DFT (r2SCAN) predicts that the 60 Ga atoms in amorphous gallium zinc oxide with an atomic Ga:Zn ratio of 5:1 (quenched, defect-free, sample ID 8) (remark: not checked against measurements; a learned potential made the glass) has a mean initial-state Ga 1s binding-energy shift (of the 33 bonded to 4 O, relative to the mean of all) of -0.04 eV and a mean initial-state Ga 1s binding-energy shift (of the 25 bonded to 5 O, relative to the mean of all) of 0.03 eV. HSE06+rVV10 on r²SCAN+rVV10 geometries predicts that single Cd atom on free-standing monolayer 1H-WS₂ with a V_WS3 vacancy complex (one W and three neighbouring S, cut from the upper face) (remark: the same calculation in r2SCAN+rVV10 missed its lab check) has a binding energy (at its deepest site, against the free atom, positive if bound) of 1.10 eV, an energy relative to the free atom (at the transition state for passing through) of -0.63 eV, an energy relative to an adatom on the pristine sheet (at its deepest site) of -0.88 eV and an energy relative to an adatom on the pristine sheet (at the transition state for passing through) of -0.40 eV. harmonic transition-state theory on optB88-vdW//rev-vdW-DF2 predicts that the breakup of surface-bound SiH₂Cl₂ into an adsorbed SiHCl₂ fragment and one hydrogen adatom on the scandium/silicon-terminated (010) face of ScSi (c the shortest axis, b the longest) (remark: the same calculation in rev-vdW-DF2 missed its lab check on barriers; a much lower path may exist; it probably has a faster way to split; DFT didn't follow the whole path; a reactant or product has no intact minimum) has a log10 of the forward rate constant in s⁻¹ (200 °C) of -4.9, a log10 of the forward rate constant in s⁻¹ (300 °C) of -1.8, a log10 of the forward rate constant in s⁻¹ (400 °C) of 0.4 and a log10 of the reaction probability per collision from the gas (300 °C) of 0.0. r²SCAN with half a core hole gives an O atom (neighbours Ga at 1.81 Å (which has 4 O), Ga at 1.86 Å (4 O), Ga at 2.11 Å (5 O)) in amorphous indium gallium oxide with an atomic In:Ga ratio of 1:5 (defect-free, melt-quenched sample 6, broadened by 1 eV, energy scale aligned to the experimental peak of ZnO) (remark: not checked against measurements; a learned potential made the glass) a peak cross-section of the O K-edge absorption (1st of 3 peaks) of 1.15 Mb, a peak cross-section of the O K-edge absorption (2nd of 3 peaks) of 1.06 Mb and a peak cross-section of the O K-edge absorption (3rd of 3 peaks) of 0.55 Mb. LAK on r²SCAN geometries predicts that InAlP₂ (P-4m2) with 3.12% Te substitution for P (6.8×10²⁰ cm⁻³) (long-range-ordered alloy, regularly spaced neutral dopants, constrained to the pristine r2SCAN cell, no SO coupling) (remark: not checked against measurements) has a shift of the valence band edge on doping (aligned at the host's cores) of -0.037 eV, a spectral weight kept by the valence band edge of 99 %, a share of the valence band edge on Te of 3.1 %, a shift of the conduction band edge on doping (aligned at the host's cores) of -0.066 eV, a spectral weight kept by the conduction band edge of 94 % and a share of the conduction band edge on Te of 1.9 %. r²SCAN+rVV10 on rev-vdW-DF2 geometries predicts that an ordered monolayer of the amine C12H27N (R-NH2 → RNH2*, R = dodecyl) on clean Rh(111) single-crystal surface (1-molecule cell, 5.36 molecules/nm²) (remark: this kind of calculation missed its lab check; such changes were mostly too negative) has a change in work function on coating of -3.41 eV. DFT (r2SCAN) gives an O atom (bonded to 1 Ga and 2 Zn; 2.86 Å from the defect) at an O vacancy holding one H (charge +1; as H on metal; the missing O was bonded to 2 In and 2 Zn; nearest metals Zn at 2.0 Å, In at 2.1 Å, In at 2.4 Å, Zn at 2.5 Å and Zn at 3.5 Å) in amorphous mixed oxide of indium, gallium and zinc in the atomic proportions 2:1:3 (remark: such values missed their lab check; a learned potential made the glass) a quadrupole coupling C_Q of ¹⁷O of 4.55 MHz and a field-gradient asymmetry η of 0.17. TASK predicts that C_O+F near the a-SiO₂/a-InGaZnO₄ interface (model 2) (d_int = 6.6 Å (in a-InGaZnO₄, from interface #1)) (remark: one site in one model; shallow levels aren't counted; includes a wider rearrangement of the stack) has a stable charge with the Fermi level at the VBM of amorphous InGaZnO4 of 5 e and a stable charge with the Fermi level at the CBM of amorphous InGaZnO4 of 3 e. r²SCAN+rVV10//rev-vdW-DF2 predicts that SiH2Cl2 adsorbed on Si-terminated IrSi(011) (axes b < a < c) precovered with 4.4 PF3 per nm² (1.57 nm² cell) (remark: the same calculation in rev-vdW-DF2 missed its lab check on clean surfaces; an adsorbed state may be short-lived) has a change in adsorption energy from the clean surface (positive if weaker) of 0.15 eV. HSE06-D3(BJ)//r²SCAN+rVV10 gives the reaction O-H* + Sn(NMe2)4 → O-Sn(NMe2)3* + HNMe2 (first ligand exchange) on hydroxylated HfO₂(1̄11) (monoclinic) with 2.3 terminal OH, 2.3 bridging OH and 2.3 H₂O per square nanometre (1.31 nm² surface cell) (remark: r2SCAN+rVV10 missed its lab check on barriers; a barrierless path may exist) an activation barrier (from the adsorbed state) of 0.12 eV, a transition-state energy (relative to the separated reactants) of -1.31 eV and a reverse barrier (from the adsorbed products) of 0.07 eV. TASK gives the Ga_As substitutional defect near the HfO₂/GaAs(110) interface (7.3 Å from interface 1 toward the GaAs bulk, top (110) GaAs/HfO₂ boundary, bonds to 4 Ga) (remark: one site in one model; one charge is only metastable; the same calculation in HSE06 missed its lab check) a transition level above valence band of GaAs (+2/+1) of -0.68 eV and a transition level above valence band of GaAs (+1/0) of -0.10 eV. DFT (r2SCAN) gives an O atom (bonded to 4 In; 3.22 Å from the defect) at an O vacancy holding one H (charge -1; as H on metal; the missing O was bonded to 3 In; nearest metals In at 1.7 Å, In at 1.9 Å, In at 2.3 Å, Zn at 3.0 Å and In at 3.8 Å) in amorphous indium zinc oxide with an atomic In:Zn ratio of 5:1 (remark: not checked against measurements; a learned potential made the glass; it may ionize in a larger cell; metals trap two of the electrons, and in HSE06 such forms are almost never as stable as charge +1; without the cell's charged background, about 0.2 eV higher per unit of positive charge; with the core hole its sign may differ) an initial-state O 1s binding-energy shift (relative to its element's mean in the defect-free film) of -0.02 eV and an initial-state O 1s binding-energy shift (relative to the same atom without the defect) of -0.18 eV.